DFT results

transition-state theory on r2SCAN+rVV10 predicts that the reaction [C5H14NSi]* + SiH2(NEt2)2 → NEt2* + [C5H14NSi]SiH2(NEt2)* (SiH2(NEt2)2 = bis(diethylamino)silane) at a full inhibitor layer of (dimethylamino)trimethylsilane (bound by SiMe3(NMe2) → SiC5H14N* + ½ H2; 2.0 per nm²) on clean (110) facet of W (surface cell area 1.48 nm², p = 10 Pa) (remark: not checked against measurements; from a constrained structure, not a true saddle; with estimated vibrations) has a log10 of the frequency factor for reaction of the adsorbed molecule in s⁻¹ at 250 °C of 11.3 and a log10 of the rate constant from the adsorbed state in s⁻¹ at 250 °C of -27.2.
transition-state theory on r2SCAN+rVV10 gives 3-hexyne adsorbed on OH-terminated amorphous Al$_2$O$_3$ (7.2 OH nm⁻²) (in-plane cell area 1.11 nm²) (remark: not checked against measurements; includes a surface proton's move; one patch of a glass that a learned potential made; the slab has a lower form) an activation energy of non-dissociative desorption at 250 °C (Arrhenius) of 0.72 eV, a log10(A$_{des}$ / s⁻¹) for molecular desorption at 250 °C of 16.9, a log10 of the molecular desorption rate constant in s⁻¹ at 150 °C of 8.3, a log10 of the molecular desorption rate constant in s⁻¹ at 250 °C of 10.0, a log10 of the molecular desorption rate constant in s⁻¹ at 350 °C of 11.1 and a log10 of the molecular desorption rate constant in s⁻¹ at 450 °C of 11.8.
ωB97X-D3(BJ) gives gaseous Zr(OMe)⁺ (triplet, cation of: methoxozirconium) a net atomic charge of zirconium in the Hirshfeld scheme of 1.00 e, a methoxy group Hirshfeld charge q(OMe) of 0.00 e, a Hirshfeld spin population ρ$_{spin}$(Zr) of 1.99 and a Hirshfeld spin population on the methoxy ligand of 0.01.
DD-PBE0 + transition-state theory with r2SCAN prefactors predicts that interstitial H in amorphous InGaZnO4 (cooled at 270 K/ps) (168-atom sample no. 2) (remark: a learned potential made the glass; the activation energy is too high, to judge by measurements) has a log₁₀(D / cm² s⁻¹) at 200 °C for E$_F$ = E$_{CBM}$, including trapping at q = -1 of -17.3 and a log₁₀(D / cm² s⁻¹) at 400 °C for E$_F$ = E$_{CBM}$, including trapping at q = -1 of -12.5.
PBE0-D3(BJ)//ωB97X-D3(BJ) gives the gas-phase ion-pair formation e⁻ + MoCp2(OMe)2 → MoCp(OMe)2⁺ + Cp⁻ + e⁻ (remark: not checked against measurements) a thermodynamic energy threshold E$_{thr}$ at 0 K of 6.26 eV.
LAK gives SrNb4O6 (P4/mmm) (r2SCAN structure) a mean Fermi velocity v$_F$ of 4.97 ×10⁵ m/s.
r2SCAN+rVV10 predicts that an F atom (bonded to C, and to Ru of the surface) of intact adsorbed CF3 on clean (110)-oriented RuAl surface (θ = 1.00 nm⁻²) (remark: at best metastable, as a reacted form is lower) has a d(F–C) of 1.45 Å, an interatomic distance of the F-Ru bond (adsorbate to substrate) of 2.37 Å and a height along the surface normal, measured from the adsorbate-free slab's topmost heavy atom of 2.3 Å.
r2SCAN+rVV10 predicts that Ta(NMe2)5 adsorbed on bare β-Ga2O3(010) (adsorbed without dissociation, 0.73/nm²) (remark: not checked against measurements; partly dissociated, with a bond stretched by over 18%; the surface is metastable, as it has a lower form; at best metastable, as a reacted form is lower in r2SCAN+rVV10) has an electronic adsorption energy ΔE$_{ads}$, exothermic negative of -3.50 eV.
r2SCAN predicts that B_Al at the inversion domain boundary with the IDB* structure on the (10-10) plane in AlN (P6$_3$mc, #186) (charge state 0) (remark: not checked against measurements) has a segregation energy at the site closest to the fault plane (negative = bound) of -0.166 eV.
HSE06 predicts that wurtzite-structure AlN with 33.3% of its cation sites occupied by In (zero pressure, one Al$_{32}$In$_{16}$N$_{48}$ SQS) has a longitudinal acoustic velocity along c (open circuit) of 8.48 km/s.
r2SCAN predicts that migration of the fluorine interstitial in Ru (P6$_3$/mmc, #194) (at the highest-energy saddle point for 3D diffusion, F coordinated by 3 Ru) has a minimum F-Ru distance of 1.93 Å, a distance between the F atom and the closest Ru site of the perfect lattice of 1.56 Å and a F jump distance of 1.59 Å.
HSE06 predicts that tungsten at an interstitial site ($\mathrm{W_{i}}$) in Si has a closest tungsten–silicon distance, charge state +1 of 2.40 Å and a closest tungsten–silicon distance, charge state 0 of 2.41 Å.
ωB97X-D3(BJ) predicts that the formation of W(NH$_2$)(OH)Cl$_4$ from WOCl$_4$ and NH$_3$ via gas-phase addition has a Hirshfeld (stockholder) charge of tungsten in the product of 0.65 e.
r2SCAN+rVV10 gives Hf$_{0.5}$Zr$_{0.5}$O$_2$ in the monoclinic P21/c phase with cation-site fractions of 12.5% Gd and 6.25% Si and a compensating O-site vacancy fraction of 3.12% (zero pressure, one Hf$_{13}$Zr$_{13}$Gd$_4$Si$_2$O$_{62}$ SQS) (remark: not checked against measurements) a shortest lattice parameter of the pseudocubic cell of 5.215 Å, a median of the three pseudocubic lattice parameters of 5.217 Å and a largest of the three pseudocubic cell lengths of 5.284 Å.
PBEsol gives wurtzite-structure GaN with 33.3% of its cation sites occupied by In ((0001) epitaxial film, biaxial strain of 0%, alloy modelled by one Ga$_{32}$In$_{16}$N$_{48}$ SQS, spatially uniform P reversal passing through hexagonal BN-like layers) (remark: not checked against measurements) a ferroelectric switching barrier of 497.9 meV per formula unit, a relative energy of the reversed state (initial state = 0, dopants not redistributed) of 0.1 meV per formula unit and a ferroelectric polarization P$_s$ along c, half of the total reversal 2P_s of 123.9 μC/cm².
DD-PBE0 on HSE06 geometries predicts that a titanium–oxygen divacancy (VTi–VO) in rutile (TiO$_2$) (charge -1, spin 1/2, about C1 symmetry, nucleus: O with 3 Ti at 1.89 to 2.07 Å, 2.84 Å from the atom with the most spin) (remark: this charge is never the stable one) has an isotropic ¹⁷O hyperfine constant A$_{iso}$ of -3.15 MHz, an axial component of the ¹⁷O hyperfine tensor, (A∥ − A$_{iso}$)/2 of -4.10 MHz, a ¹⁷O NQCC of 1.55 MHz and a ∫(ρ↑ − ρ↓) dV over the atom's Voronoi cell of 0.023 electrons.
HSE06 gives C on O's site in MgO (Fm-3m) (charge -1, spin 1/2, about D3d symmetry, nucleus: O with 6 Mg at 2.07 to 2.17 Å, 3.02 Å from the atom with the most spin, mean of 6 alike) an isotropic ¹⁷O hyperfine constant A$_{iso}$ of -13.4 MHz, an axial component of the ¹⁷O hyperfine tensor, (A∥ − A$_{iso}$)/2 of -3.78 MHz, a ¹⁷O NQCC of 0.28 MHz, an EFG asymmetry parameter η of 0.04, a ∫(ρ↑ − ρ↓) dV over the atom's Voronoi cell of 0.022 electrons and a spin-up minus spin-down s occupation in the atom's PAW sphere of 0.002 electrons.
RPBE on rescaled r2SCAN geometries predicts that a free-standing 3.03 nm thick (110) film of Cu (Fm-3m) (24 atomic layers, 300 K, current along [001]) (remark: not checked against measurements) has a G$_{ball}$/W of 35.0 G₀/nm, a ballistic conductance per unit cross-sectional area of 0.871 ×10¹⁵ S/m², a ballistic conductance per area normalized to the bulk value of 0.829 and a conductivity relative to bulk at the same constant relaxation time of 0.745.
r2SCAN+rVV10 predicts that wurtzite ZnO with In on 12.5% of the cation sites and compensating vacancies on 6.25% of the cation sites (stress-free, one quasi-random Zn39In6O48 cell, single domain) (remark: not checked against measurements) has an e$_{33}$ of 1.50 C m⁻², an e$_{31}$ of -0.46 C m⁻², an e$_{15}$ of -0.40 C m⁻² and a thin-film piezoelectric stress constant e31,f (clamped) of -1.35 C m⁻².
transition-state theory on HSE06-D3(BJ)//r2SCAN+rVV10 predicts that bis(ethylbenzene)molybdenum adsorbed on a full inhibitor layer of (dimethylamino)trimethylsilane (bound by SiMe3(NMe2) + H* → SiC3H9* + C2H7N; 2.8 per nm²), less one molecule per cell, on amorphous SiO2 with 4.1 OH per nm² (1.45 nm² cell, gas at 10 Pa) (remark: not checked against measurements; one patch of a glass that a learned potential made; the slab has a lower form; with estimated vibrations) has a lg θ$_{eq}$ for molecular adsorption at 250 °C, with no reactions considered of -6.4.
DD-r2SCAN + one-dimensional multiphonon theory with HSE06 coupling predicts that gold at an interstitial site ($\mathrm{Au_{i}}$) in m-HfO$_2$ (total magnetic moment 1 μB for q = 0 and 0 μB for q = -1) (remark: one charge is never the lowest (negative U); one vibration describes it poorly; depends on where the coupling is taken; such values missed their lab check badly, and real capture can be far faster) has a direct MPE electron capture cross section at room temperature (initial charge 0) of 7.5e-20 cm².
optB88-vdW//rev-vdW-DF2 predicts that the reaction Mo((CH3)3CN)2* + O* → Mo(CH3C(CH2)(CH3)N)((CH3)3CN)* + OH* on Mo(110) (remark: the same calculation in rev-vdW-DF2 missed its lab check; a ligand is bound by another atom than usual) has an energy barrier measured from the isolated adsorbed reactants of 1.42 eV.
r2SCAN on r2SCAN+rVV10 geometries predicts that an S atom (in C2H5S; bonded to C, and to Ga of the surface) of reacted EtSH (split into C2H5S (on Ga) and H (on N)) on clean (10-10)-oriented GaN surface (θ = 1.01 nm⁻²) (remark: other products may be lower) has a S Bader charge (ground state) of -0.52 e, a Bader charge on S in the core-hole state, including the charge of the hole of -0.27 e and a screening electrons gained by the adsorbate with the core hole (Bader count, which overstates charge transfer) of 0.34.
optB88-vdW//rev-vdW-DF2 predicts that the surface reaction SiClI$_3$* → SiI$_3$* + Cl* on the Si-terminated MnP-type RhSi(011) surface (axes b < a < c) (remark: the same calculation in rev-vdW-DF2 missed its lab check; the path may rise further; only an estimate, as no saddle converged; a reactant or product has no intact minimum) has a forward activation barrier from the adsorbed reactant of 0.10 eV and a transition-state energy relative to the gas-phase reactant of -0.95 eV.